Computed values

The (001) surface of HfZr3O8 (I-42m) was studied in DFT (r2SCAN), where its surface energy equals 1.4 J/m2. Zr₂HfMg₂ (I4/mmm) was studied in DFT (r2SCAN), where its bulk modulus B_0 equals 69 GPa. Within DFT (r2SCAN), Co₈Fe (I4/mmm) is found to have a magnetization M of 1.9 μB per atom. LiSCN (Pnma) was studied in DFT (r2SCAN), where its cell volume per atom equals 15 A^3/atom.